Simulation summary

In-doped wurtzite AlN with In on 16.7% of cation sites, confined to alternate (0001) planes, monodomain state, Al40In8N48 cell at its equilibrium lattice parameters | LDA (remark: not checked against measurements) | C11: 354 GPa | C12: 136 GPa | C13: 110 GPa | C33: 360 GPa | C44: 97 GPa
amorphous phase of In-Ga-Zn-O with 2:1:2 cation stoichiometry, In atom (bonded to 5 O; 3.29 Å from the defect) at interstitial H (charge +1; as a hydroxyl; nearest metals Ga at 2.3 Å, Zn at 2.4 Å, Ga at 2.5 Å, Ga at 2.9 Å and In at 3.3 Å) | r2SCAN (remark: not checked against measurements; a learned potential made the glass; includes a lasting rearrangement of the glass; without the cell's charged background, about 0.2 eV higher per unit of positive charge; with the core hole its sign may differ) | In 1s BE shift (initial state only) vs. mean In BE of the defect-free film: -0.21 eV | initial-state chemical shift of the In 1s XPS binding energy from the same atom's defect-free value: 0.00 eV
amorphous phase of InGaZnO4 (270 K/ps quench), O atom (bonded to 1 In, 1 Ga and 1 Zn; 3.06 Å from the defect) at an O vacancy (charge +2; the missing O was bonded to 1 In and 2 Zn; nearest metals Zn at 2.6 Å, Zn at 2.7 Å, In at 3.1 Å, Zn at 3.5 Å and Ga at 3.6 Å) | r2SCAN (remark: such values missed their lab check; a learned potential made the glass; includes a lasting rearrangement of the glass) | ¹⁷O QCC (C_Q): 6.03 MHz | asymmetry parameter η of the electric field gradient tensor: 0.19
bare C54-TiSi2(001), reaction AcOH → OAc* + H* (by O-H scission, with further changes of bonds; AcOH = acetic acid), 1.57 nm² cell, gas at 10 Pa | transition-state theory on optB88-vdW//r²SCAN+rVV10 (remark: r2SCAN+rVV10 missed its lab check on sticking probabilities; assumes that the H is carried off; includes a rearrangement of the surface; its electronic state is in doubt; other bonds change too; the slab has a lower form) | lg(r_net / s⁻¹) per site, competing pathways excluded, T = 150 °C: 4.3 | lg(r_net / s⁻¹) per site, competing pathways excluded, T = 250 °C: 4.5 | lg(r_net / s⁻¹) per site, competing pathways excluded, T = 350 °C: 4.4 | lg(r_net / s⁻¹) per site, competing pathways excluded, T = 450 °C: 4.4